DFT results

When an isolated pair of neutral Ar and Re atoms (lowest electronic state found, the interaction energy over the bare nuclei's repulsion) is calculated with scalar-relativistic r2SCAN (remark: not checked against measurements; lacks spin-orbit coupling, which matters here), the screening function (2.8 Å apart) is 4.7e-05, the screening function (3 Å apart) is 3e-05, the screening function (3.25 Å apart) is 1.65e-05 and the screening function (3.5 Å apart) is 8.34e-06.

When MoO₂Cl₂ adsorbed on the silicon-terminated (112) face of tetragonal MoSi₂ already covered with 12.1 oxygen atoms per square nanometer (1.24 nm² cell) is calculated with optB88-vdW//rev-vdW-DF2 (remark: the same calculation in rev-vdW-DF2 missed its lab check on clean surfaces; the surface itself rearranges; an adsorbed state may be short-lived; it may split as it lands; the layer has a lower arrangement that the search missed; may include a further rebuilding of the surface), the adsorption energy (negative if bound) is -1.59 eV.

We ran ωB97X-D3(BJ) on gaseous Si(SH)4 (name: tetrakis(sulfanyl)silane) and found that its Hirshfeld charge on the Si atom is 0.23 e and its Hirshfeld charge on each sulfanyl ligand is -0.06 e.

We ran PBEsol ΔSCF on HSE06 geometries on an O atom (bonded to 1 H at 0.98 Å and 1 Ge at 1.73 Å with an angle of 116°; 1.9 Å into the amorphous GeO2 from the interface) in a stack of GeO₂/Ge(110) (remark: atoms' shifts narrowly missed their lab check; one small model of the interface) and found that its core-level O 1s binding-energy shift (relative to the mean line inside the amorphous GeO2) is -0.37 eV, its initial-state part of the O 1s shift (relative to the mean line inside the amorphous GeO2) is -0.52 eV and its final-state (screening) part of the O 1s shift (relative to the mean line inside the amorphous GeO2) is 0.15 eV.

When pseudomorphic Ru on Ag(111) is calculated with r2SCAN+rVV10, the biaxial misfit strain (positive if stretched) (against its own hcp (0001)) is 6.9 %.

We ran HSE06 band edges on the r2SCAN+rVV10 line-up on a ferroelectric Pca2_1 Hf₀.₅Zr₀.₅O₂(001) film sandwiched between W(110) electrodes under short-circuit conditions (8 cation planes thick, ordered alloy, bcc W strained to fit the film, abrupt single-domain model, polarization counted from cubic fluorite, with 1/6 O removed for each outermost cation at its top interface, polarized away from the top interface) (remark: this method missed its lab check) and found that its electron barrier (interface that the polarization points away from) is 2.00 eV, its electron barrier (interface that the polarization points toward) is 2.33 eV, its hole barrier (interface that the polarization points away from) is 3.78 eV and its hole barrier (interface that the polarization points toward) is 3.45 eV.

When SrPd₂As₂ (I4/mmm, #139) (r2SCAN structure) is calculated with LAK + Boltzmann transport with a constant mean free path (remark: the same calculation in r2SCAN missed its lab check; a component's sign depends on the scattering that is assumed), the ordinary weak-field Hall coefficient at 295 K (negative if electron-like) (field along a) is -0.194 ×10⁻¹⁰ m³/C, the ordinary weak-field Hall coefficient at 295 K (negative if electron-like) (field along c) is -0.530 ×10⁻¹⁰ m³/C and the ordinary weak-field Hall coefficient at 295 K (negative if electron-like) (averaged over directions) is -0.306 ×10⁻¹⁰ m³/C.

When cyclo[C(CH₂CH₃)(SiCl₃)CHCHCHCH]* ⟶ cyclo[C(CH₂CH₃)(SiCl₂)CHCHCHCH]* + Cl* on NiSi₂(111) with Si termination is calculated with rev-vdW-DF2 (remark: this method missed its lab check), the activation barrier from the adsorbed reactant is 1.29 eV and the energy of the transition state relative to the gas-phase reactant is 0.35 eV.

We ran ωB97M-V//r2SCAN+rVV10 on SiMeCl3 adsorbed on α-cristobalite SiO2(101) with 2.4 OSiMe3 and 2.4 OH per nm² (coverage 0.61 per nm², intact) (remark: not checked against measurements; one of several forms of this termination) and found that its adsorption energy (negative if bound) is -0.49 eV.

We ran PBEsol on HSE06 geometries on O on C's site next to interstitial O in 4H-SiC (P63mc) (4H polytype, charge +1, spin 1/2, on the hexagonal site of C, about Cs symmetry, nucleus: O with 1 C at 1.43 Å and 1 Si at 1.59 Å, part of the defect, 2.39 Å from the atom with the most spin) (remark: this charge is never the stable one) and found that its isotropic ¹⁷O hyperfine coupling a is -27.8 MHz, its axial ¹⁷O hyperfine coupling b (A∥ = a + 2b) is -3.29 MHz, its quadrupole coupling eQVzz/h of ¹⁷O is -7.87 MHz and its net spin on the atom (in its Voronoi cell) is 0.028 electrons.

When the Σ5 (001) twist grain boundary in diamond-cubic Si is calculated with r²SCAN, the shortest Si-Si distance is 2.26 Å.

When R3m-phase InGaZnO₄ doped on the In site at La/(La + In) = 25 at.% (3.1×10²¹ La atoms/cm³) (crystal with Ga and Zn in separate layers, periodic array of neutral dopants, at the undoped r2SCAN lattice, no spin-orbit coupling) is calculated with r²SCAN (remark: the same calculation in HSE06 missed its lab check), the theoretical change in the band gap on doping (between the host-like band edges) is 0.326 eV.

When a 4-atom W cluster on Cu(100) (lowest form found, unreacted with the surface) is calculated with r2SCAN+rVV10 (remark: this method missed its lab check), the binding energy per atom against isolated adatoms (positive if bound) is 2.36 eV, the energy to detach one atom as an isolated adatom is 3.43 eV, the energy per atom relative to the bulk metal is 2.47 eV, the binding energy per atom against free atoms (positive if bound) is 5.88 eV and the energy to split into adsorbed clusters of 2 and 2 atoms is 3.38 eV.

We ran HSE06 (partly with r2SCAN force constants) + T-matrix and Boltzmann transport on a zinc substitutional on silicon in β-Si₃N₄ (charge -2, no free-carrier scattering, 1e20 defects/cm³, averaged over directions) (remark: the same calculation in r2SCAN missed its lab check on dopants that give free carriers; the defect's scattering is probably a little low; may not be converged in the phonon mesh; this method makes the pure crystal's conductivity far too high) and found that its lattice thermal conductivity at 200 K is 111 W/(m K), its lattice thermal conductivity at 400 K is 61.6 W/(m K) and its lattice thermal conductivity at 600 K is 44.9 W/(m K).

When RhI₂ on Rh(111) is calculated with rev-vdW-DF2, the net Bader charge on the adsorbate is -0.04 e, the work function change on adsorption (one adsorbate per 1.01 nm²) is -0.74 eV and the highest harmonic wavenumber of the adsorbate is 179 cm-1.

When tungsten at an interstitial site in α-Al₂O₃ (R3̄c, #167) (charge 0) is calculated with r²SCAN (remark: such values missed their lab check), the initial-state O 1s binding-energy shift from the perfect crystal (mean over 6 atoms 2.2 Å from the defect's centre) is 0.09 eV, the initial-state O 1s binding-energy shift from the perfect crystal (one atom 3.3 Å from the defect's centre) is -0.05 eV and the initial-state O 1s binding-energy shift from the perfect crystal (mean over 4 atoms 3.6 Å from the defect's centre) is 0.38 eV.

When the reaction Si-H + H2O → Si-OH + H2 of one molecule with one Si-H bond in amorphous hydrogenated silicon-rich nitride (SiN:H) with 13 atomic percent hydrogen (simulation cell Si₅₂N₅₆H₁₆) (at one 1.48 Å bond picked as typical, with the attacked Si bonded to 1 H, 2 N and 1 Si, and the leaving H to 1 Si, at the transition state) is calculated with r2SCAN+rVV10 (remark: the glass is a bond-switching model), the imaginary wavenumber with the rest of the glass held still is 1134 cm-1, the distance from the attacked Si to the leaving H is 1.75 Å, the distance from the attacked Si to the molecule's O is 1.84 Å, the distance from the molecule's O to the transferred H is 1.25 Å and the distance from the leaving H to the transferred H is 0.97 Å.

When randomly distributed substitutional Hf on Si sites in HfSi₂ (Cmcm, #63) (5.9 per 100 lattice sites, or 9% of the Si sites) is calculated with LDA on PBEsol geometries (remark: many defects may have changed form on relaxing; a cell changed shape, which a film might not allow), the density of states at the Fermi level is 0.32 states/(eV atom).

When gaseous triazole (name: 1,2,4-triazole) is calculated with binary-encounter-Bethe (BEB) theory on Hartree-Fock orbitals with an ωB97M-V threshold (remark: not checked against measurements), the total electron-impact ionization cross section at 100 eV is 8.73 Å², the total electron-impact ionization cross section at 200 eV is 7.23 Å², the total electron-impact ionization cross section at 500 eV is 4.38 Å² and the total electron-impact ionization cross section at 1000 eV is 2.69 Å².

When the reaction CHCCHC* → 2 CHC* on Ir(211) is calculated with r2SCAN+rVV10//rev-vdW-DF2 (remark: the same calculation in rev-vdW-DF2 missed its lab check), the activation barrier from the adsorbed reactant is 1.43 eV.

When Te on O's site in monoclinic HfO2 (P21/c) (on the O site with 4 Hf neighbours at a mean 2.20 Å, net spin 1 μB at charge +5 and 0 μB at charge +4, in a metastable form at charge +4) is calculated with DD-r2SCAN (remark: it has rearranged away from the named sites; one charge is never the lowest (negative U); an unsure charge correction; the host also self-traps holes; such values missed their lab check), the vertical emission energy if radiative (hole capture at charge +4) is 0.65 eV and the vertical photoionization energy (hole release from charge +5) is 2.54 eV.

We ran HSE06 on r2SCAN geometries on a Zn atom (bonded to 4 O; 3.90 Å from the defect) at an O vacancy holding two H (charge 0; as two H on metals; the missing O was bonded to 2 In and 2 Zn; nearest metals Zn at 2.1 Å, In at 2.2 Å, Zn at 2.6 Å, In at 3.2 Å and Ga at 3.4 Å) in low-density amorphous InGaZnO₄ (5.24 g/cm³) (remark: such values missed their lab check; a learned potential made the glass; includes a lasting rearrangement of the glass) and found that its quadrupole coupling C_Q of ⁶⁷Zn is -35.0 MHz.

When a Ga atom (neighbours O at 1.87, 1.89 and 1.91 Å; nearest metal Zn at 3.18 Å; 1.8 Å from the defect) with the most spin in its sphere at an O vacancy (charge +1; the missing O was bonded to 1 In, 1 Ga and 1 Zn; nearest metals Ga at 1.8 Å, Zn at 2.1 Å, In at 2.4 Å, Zn at 3.3 Å and Zn at 3.8 Å) in amorphous In-Ga-Zn-O (In:Ga:Zn = 5:1:6) is calculated with r²SCAN (remark: a learned potential made the glass; it may ionize in a larger cell; this form is never the stable one in HSE06), the net s spin on the atom (in its PAW sphere) is 0.117 electrons, the net p spin on the atom (in its PAW sphere) is 0.097 electrons and the net d spin on the atom (in its PAW sphere) is 0.009 electrons.

When the elementary step SiH₂* → SiH* + H* on the Si-terminated (011) surface of PtSi (axes b < a < c) is calculated with harmonic transition-state theory on rev-vdW-DF2 (remark: this method missed its lab check on barriers), the log10 of the forward rate constant in s⁻¹ (200 °C) is 7.3, the log10 of the forward rate constant in s⁻¹ (300 °C) is 8.3, the log10 of the forward rate constant in s⁻¹ (400 °C) is 9.0 and the log10 of the backward rate constant in s⁻¹ (300 °C, per site at unit coverages) is 5.0.

When an O atom (bonded to 1 In and 3 Zn; to 2 In and 2 Zn without the defect; 3.04 Å from the defect) at interstitial H (charge -1; as a hydroxyl; nearest metals Zn at 2.4 Å, In at 2.5 Å, In at 2.6 Å, In at 2.9 Å and In at 3.1 Å) in amorphous In-Ga-Zn-O (In:Ga:Zn = 5:1:3) is calculated with HSE06 on r2SCAN geometries (remark: such values missed their lab check; a learned potential made the glass; it may ionize in a larger cell; metals trap two of the electrons, and in HSE06 such forms are almost never as stable as charge +1; includes a lasting rearrangement of the glass), the quadrupole coupling C_Q of ¹⁷O is 2.32 MHz.

When an isolated pair of neutral Ne and Pd atoms (lowest electronic state found, relative to the separate atoms) is calculated with scalar-relativistic LDA (remark: not checked against measurements), the interaction energy (0.2 Å apart) is 8564.0 eV, the interaction energy (0.25 Å apart) is 5270.3 eV, the interaction energy (0.3 Å apart) is 3434.4 eV, the interaction energy (0.35 Å apart) is 2361.3 eV, the interaction energy (0.4 Å apart) is 1693.6 eV and the interaction energy (0.45 Å apart) is 1236.5 eV.

We ran r2SCAN-D4//ωB97X-D3(BJ) on RhCl(PF₃)₂ + SiH₂Cl₂ → RhH(PF₃)₂ + SiHCl₃ (gas-phase ligand exchange) (remark: not checked against measurements) and found that its transition-state enthalpy at 298 K (relative to the separated reactants, singlet path, step 1 of 2) is -59.8 kJ/mol.

When gaseous Al(iPr)Cl2 (name: dichloro(isopropyl)aluminium) is calculated with ωB97M-V without VV10//ωB97X-D3(BJ), the dipole moment is 2.15 D.

We ran RPBE//rev-vdW-DF2 on the SiH₃SiH* fragmentation step giving SiH₃* + SiH* on a CoSi(100) slab with an Co/Si mixed termination (remark: not checked against measurements) and found that its reaction energy (each species adsorbed separately) is 0.34 eV.

When a copper substitutional on gallium in GaN (charge +1, spin 3/2, about C3v symmetry, nucleus: Ga with 4 N at 1.93 to 1.98 Å, 3.2 Å from the atom with the most spin, mean of 3 alike) is calculated with PBEsol on HSE06 geometries (remark: the isotropic part lacks core polarization), the isotropic ⁶⁹Ga hyperfine coupling a is -14.0 MHz and the axial ⁶⁹Ga hyperfine coupling b (A∥ = a + 2b) is 1.35 MHz.

We ran r2SCAN on r2SCAN+rVV10 geometries on a surface Co atom (bonded to 7 Si, and to Hf of the adsorbate; 0.5 Å below the adsorbate-free surface's top heavy atom) beside intact adsorbed HfCl4 on uncovered (111) face of CoSi₂ with a terminal silicon–cobalt–silicon trilayer (coverage 0.91 per nm²) (remark: at best metastable, as a reacted form is lower) and found that its Bader charge of Co (ground state) is -1.21 e and its Bader charge of Co (with the core hole, counting its charge) is -0.92 e.

We ran ωB97X-D3(BJ) on the gas-phase silylation AlH(CH3)2 + SiH2Cl2 → AlH(SiHCl2)(CH3) + CH4 and found that its Al-Si distance (new bond in the first product) is 2.44 Å, its Al-Si Mayer bond order (new bond in the first product) is 0.83, its Hirshfeld charge on the Al in the first product is 0.47 e, its H-C distance (new bond in the second product) is 1.10 Å and its H-C Mayer bond order (new bond in the second product) is 1.00.